First-principles data

formula & space group & case & theory & remark & result \\
\hline
reconstructed hydroxylated tetragonal SrTiO₃(001), SrO-terminated, with OH bridging two Sr and lattice OH, after replacing 1.7 OH per nm² by Cl & - & reaction OH(surface) + 1/2 Cl2(g) → Cl(surface) + 1/2 O2(g) + 1/2 H2(g), in-plane supercell area: 1.21 nm2 & RPBE//r2SCAN+rVV10 & not checked against measurements & mean energy of reaction for building up this coverage from zero 0.44 eV \\
Ir(111), with a quarter layer of O in fcc hollows (2×2) & - & band of the skeletal bend at CH bonded to two C and Ru (mixed with the bend of CH bonded to two C and Ru; skeletal bend at Ru bonded to 10 C; the higher in wavenumber of 2 such; one mode per cell) at the reacting site after the step RuCp2 → C10H9Ru* + H* (RuCp2 dissociates at a C-H bond of a ring), slab model with a cell area of 1.0 nm² & rev-vdW-DF2 & not checked against measurements; the product may have lower forms & surface-normal component of the infrared intensity per cell 0.3 km/mol \\
cubic Nb₃Al & Pm3̄n & unsupported Ø 0.63 nm nanowire with [111] axial orientation, made, 16-atom Al₄Nb₁₂ repeat unit, axial transport at 300 K & RPBE on rescaled r2SCAN geometries & not checked against measurements; partly reconstructed from the ideal cut; functionals differ widely on its moments; its moments gain little, and may vanish with more k-points & ballistic conductance for a Fermi level shift of -0.2 eV 1.57 G₀; ballistic conductance for a Fermi level shift of -0.1 eV 0.945 G₀; ballistic conductance for a Fermi level shift of +0.1 eV 1.18 G₀; ballistic conductance for a Fermi level shift of +0.2 eV 1.77 G₀ \\
alpha-quartz SiO2 & P3221 & Ge on Si's site next to interstitial K, charge 0, spin 1/2, about C1 symmetry & PBEsol on HSE06 geometries & this charge is never the stable one & net unpaired spin on all germanium atoms combined 0.46 electrons; net unpaired spin on all potassium atoms combined 0.00 electrons; net unpaired spin on all oxygen atoms combined 0.51 electrons; net unpaired spin on all silicon atoms combined 0.02 electrons \\
N at a subsurface interstitial site of W(110) & - & N coverage 10.5 atoms/nm² (6 per cell), most weakly bound atom at its most stable subsurface site within 2.15 Å of the surface, the rest staying adsorbed & r2SCAN+rVV10 on rescaled rev-vdW-DF2 geometries & the same calculation in rev-vdW-DF2 missed its lab check on pure metals & ΔE vs. N(ads) 0.67 eV \\
a Si vacancy near the interface of nitrided SiO2 on Si(110) & - & 8.4 Å into the Si from interface 1, at a site bonded to 4 Si & r2SCAN meta-GGA & one site in one model; the same calculation in HSE06 missed its lab check & Fermi energy relative to the Si VBM at which charge states 0 and -1 are equally stable 0.50 eV; Fermi energy relative to the Si VBM at which charge states -1 and -2 are equally stable 0.66 eV \\
tetragonal Ru₂Al₃ & I4/mmm & Ta(Al) center, most stable of the symmetry-inequivalent sites & PBEsol on r2SCAN geometries & not checked against measurements & solution energy of Ta relative to bulk Ta and bulk Al -0.17 eV \\
clean NiO(100) surface & - & etch step *Ni + *OH + HF(g) → *Ni-F + H2O(g) (HF turning OH into H2O; once the site has reacted with 1 HF), in-plane supercell area: 1.38 nm2 & rev-vdW-DF2//r2SCAN+rVV10 & not checked against measurements; no Hubbard U; other bonds change too & reaction energy ΔE = E(separated products) − E(separated reactants), best site found 0.16 eV \\
freestanding 1LG & - & one impact of a neutral 50 eV Ar atom, 0° off-normal, 0 K slab, initial line of flight 0.76 and 0.86 Å from two C atoms of the top layer, depth z positive into the slab from the outermost host atom & r2SCAN molecular dynamics & one trajectory, not a mean & projectile depth after 0.8 fs -3.32 Å; projectile depth after 5 fs -2.67 Å; projectile depth after 9.2 fs -2.02 Å; projectile depth after 13.7 fs -1.38 Å; projectile depth after 18 fs -0.88 Å; projectile depth after 19.3 fs -0.75 Å \\
reactant complex (RC) of the protolysis AlH(CH₃O)(CH₃)(g) + CH₃OH(g) → AlH(CH₃O)₂(g) + CH₄(g) & - & S = 0 & ωB97X-D3(BJ) & - & H–C separation for the bond created by the reaction 3.66 Å; MBO(H–C) for the bond formed during the reaction 0.00 \\
the reaction Si3H8* → SiH3SiH2SiH2* + H* on Co/Si-terminated CoSi(100) precovered with 1.9 (Cp) per nm² & - & 1.56 nm² cell & RPBE//rev-vdW-DF2 & the clean surface's cell may differ in width; the clean surface's value is doubtful & transition-state destabilisation relative to the clean surface, both energies referenced to the gas (positive = less stable) 0.80 eV \\
monoclinic ZrO₂ & P2₁/c & N(O) center, O site, CN = 4 (Zr), d_avg = 2.21 Å, M = 1 μB (q = 0), 0 μB (q = -1), metastable at q = 0 & DD-r2SCAN & one charge is never the lowest (negative U); such values missed their lab check & photon energy of vertical emission on electron capture at charge 0, if radiative 2.84 eV; vertical defect-to-conduction-band transition energy, initial charge -1 5.26 eV \\
non-crystalline In–Ga–Zn oxide with [In]:[Ga]:[Zn] = 3:2:1 & - & O atom (bonded to 4 In; 3.27 Å from the defect) at an O vacancy (charge +2; the missing O was bonded to 1 In, 1 Ga and 1 Zn; nearest metals In at 2.2 Å, Ga at 2.5 Å, Zn at 2.7 Å, Zn at 2.7 Å and In at 3.5 Å) & r2SCAN meta-GGA & not checked against measurements; a learned potential made the glass; without the cell's charged background, about 0.2 eV higher per unit of positive charge; with the core hole its sign may differ & initial-state O 1s core-level binding energy shift relative to the O average in the defect-free film 0.17 eV; initial-state ΔBE(O 1s) vs. the same atom without the defect 0.18 eV \\
hexagonal MoC & P6̄m2 & Naᵢ migration & RPBE on r2SCAN geometries & not checked against measurements & barrier to migration parallel to the (001) plane 0.65 eV; activation energy for migration in three dimensions 1.34 eV; highest saddle-point energy along the Na diffusion path relative to bulk Na 11.34 eV \\
Cu-doped ZnTe (F-43m, 6.25% of Zn sites substituted, 1.1×10²¹ cm⁻³) & - & periodic impurity array (q = 0), undoped r2SCAN+rVV10 latt. params., w/o SOC & LAK on r2SCAN geometries & not checked against measurements & height of the L valley above the bottom of the conduction band in the pure host 0.256 eV; L-valley energy shift with respect to the CB edge due to doping 0.003 eV \\
gas-phase ligand exchange InCl3 + Si(CH3)3(N(CH3)2) → In(N(CH3)2)Cl2 + SiCl(CH3)3 & - & - & transition-state theory with Eckart tunneling on PW6B95-D3(BJ)//ωB97X-D3(BJ) & not checked against measurements; the pair may be trapped as a complex & base-10 logarithm of the limiting high-pressure rate constant k∞ in cm³ molecule⁻¹ s⁻¹ at 100 °C -20.8; base-10 logarithm of the limiting high-pressure rate constant k∞ in cm³ molecule⁻¹ s⁻¹ at 200 °C -19.9; base-10 logarithm of the limiting high-pressure rate constant k∞ in cm³ molecule⁻¹ s⁻¹ at 300 °C -19.3; base-10 logarithm of the limiting high-pressure rate constant k∞ in cm³ molecule⁻¹ s⁻¹ at 400 °C -18.8 \\